1. amorphous SiO2 with 4.1 OH per nm², reaction O-H* + ZrCl4 → O-ZrCl3* + HCl at a full inhibitor layer of (dimethylamino)trimethylsilane (bound by SiMe3(NMe2) + H* → SiC3H9* + C2H7N; 2.8 per nm²), less one molecule per cell,, 1.45 nm² cell, gas at 10 Pa: transition-state theory on rev-vdW-DF2//r2SCAN+rVV10 (remark: not checked against measurements; one patch of a glass that a learned potential made; the slab has a lower form; with estimated vibrations) log10 of net reaction events per site per second at 150 °C, disregarding competing reactions 1.5, log10 of net reaction events per site per second at 250 °C, disregarding competing reactions 1.2, log10 of net reaction events per site per second at 350 °C, disregarding competing reactions 0.9